Calculated properties

Formula, Symmetry, Case, Theory, Remark, Result
Sc8SiC5, #82, -, GGA-PBEsol, -, polycrystalline transverse sound velocity 4.180 km/s; Debye temperature derived from elastic moduli 570.1 K
ZnSnF6, #148, -1.5% (0001) biaxial strain, r2SCAN+D3(BJ), -, calculated VBM–CBM gap 4.69 eV
WO3, #113, "biaxially strained by +1.5% in the (001) plane, cell otherwise fixed", r²SCAN, without LO-TO splitting, highest-frequency Γ mode without LO–TO splitting 1025 cm⁻¹
Ba2CaB2O6, #12, -, r2SCAN+D4, -, ⟨ε∞⟩ 3.234; static refractive index n(0) averaged over directions 1.798
LiVS3, #1, -, TASK, -, calculated VBM–CBM gap 1.42 eV
CaPb2SnTe4, #10, under uniaxial strain of +2.4% in the [001] direction, WC, -, calculated VBM–CBM gap 0.38 eV
PbSiGe6, #82, -, r²SCAN, -, lattice parameter a 5.797 angstrom; c-axis lattice parameter 11.59 angstrom; ρ 5.722 g/cm3; mean nearest-neighbour distance 2.474 angstrom; minimum first-shell distance around Pb 2.674 angstrom; d_max from Pb to its first coordination shell 2.674 angstrom
Mg2SnSiAs4, #82, -, HSE, -, formation energy -0.41 eV/atom
Sr3PdAs4, #71, -, HSE, -, bulk modulus B0 53 GPa
TiSnPtSe6, P3m1, -, optB88-vdW, -, atomic volume 23.6 Å³/atom
NaLi2AcP2, #164, -4.5% (0001) biaxial strain, r2SCAN+D3(BJ), -, energy difference ΔE with respect to the unstrained lattice 35.88 meV/atom; mean biaxial stress (tension positive) -6.847 GPa
BaLaCuS2Te, Cmcm, -, HSE, -, calculated VBM–CBM gap 1.63 eV